* gallium nitride (GaN), Ca–Fe defect pair (Ca_Ga–Fe_Ga), charge 0, spin 2, about Cs symmetry, nucleus: Ga with 4 N at 1.92 to 1.96 Å, 3.25 Å from the atom with the most spin, mean of 2 alike: DD-PBE0 on HSE06 geometries Voronoi spin population of the atom 0.018 electrons
* hafnium oxide (HfO2) (space group Pca21), C–vacancy defect pair (C_O–Vac_O), charge +1, spin 1/2, on the O site with 4 Hf at a mean 2.18 Å and the O site with 4 Hf at a mean 2.18 Å, about C1 symmetry, nucleus: Hf with 5 O at 2.04 to 2.20 Å and 1 C at 2.18 Å, 2.18 Å from the atom with the most spin: HSE06 hybrid DFT (remark: this charge is never the stable one; the electron may be partly the host's own) Voronoi spin population of the atom 0.007 electrons, l = 0 projected spin population in the atom's PAW sphere -0.001 electrons, d-orbital spin population in the atom's PAW sphere 0.005 electrons
* indium phosphide (InP), P–Si defect pair (P_In–Si_In), charge +2, spin 1/2, about Cs symmetry, nucleus: In with 4 P at 2.54 to 2.63 Å, 6.7 Å from the atom with the most spin: r2SCAN on HSE06 geometries Voronoi spin population of the atom 0.025 electrons
* 4H-silicon carbide, Be–Cl defect pair (Be_Si–Cl_C), 4H polytype, charge 0, spin 1/2, on the hexagonal site of C and the quasi-cubic site of Si, about C1 symmetry, nucleus: Si with 3 C at 1.83 Å, 1 Cl at 2.50 Å and 3 Si at 2.63 to 2.65 Å, with the most spin: r2SCAN on HSE06 geometries Voronoi spin population of the atom 0.319 electrons
* diamond cubic Si (space group Fd-3m), Au on Si's site next to Se on Si's site, charge 0, spin 1/2, about Cs symmetry, nucleus: Si with 4 Si at 2.36 to 2.37 Å, 5.9 Å from the atom with the most spin, mean of 2 alike: HSE06 hybrid DFT (remark: sensitive to the k-mesh) Voronoi spin population of the atom 0.036 electrons, l = 0 projected spin population in the atom's PAW sphere 0.004 electrons, p-projected spin magnetization within the atom's PAW sphere 0.013 electrons, d-orbital spin population in the atom's PAW sphere 0.001 electrons
* germanium (Ge), N–vacancy pair (N_Ge–Vac_Ge), at the measured lattice, charge 0, spin 1/2, about Cs symmetry, nucleus: Ge with 3 Ge at 2.45 to 2.47 Å, with the most spin: HSE06 hybrid DFT (remark: probably depends on the cell's size; sensitive to the k-mesh) Voronoi spin population of the atom 0.357 electrons, l = 0 projected spin population in the atom's PAW sphere 0.049 electrons, p-projected spin magnetization within the atom's PAW sphere 0.158 electrons, d-orbital spin population in the atom's PAW sphere -0.001 electrons
* antiferrodistortive strontium titanate, Ti-site Rh (Rh_Ti), charge +1, spin 1, about C1 symmetry, nucleus: Ti with 6 O at 1.85 to 2.14 Å, 3.99 Å from the atom with the most spin, mean of 2 alike: DD-PBE0 on HSE06 geometries (remark: some of the distortion may be the host's own) Voronoi spin population of the atom -0.006 electrons
* beta-Si3N4 (space group P63/m), Hf on Si's site next to P on Si's site, charge 0, spin 1/2, about C1 symmetry, nucleus: Si with 4 N at 1.72 to 1.78 Å, 2.88 Å from the atom with the most spin: r2SCAN on HSE06 geometries (remark: this charge is never the stable one) Voronoi spin population of the atom 0.147 electrons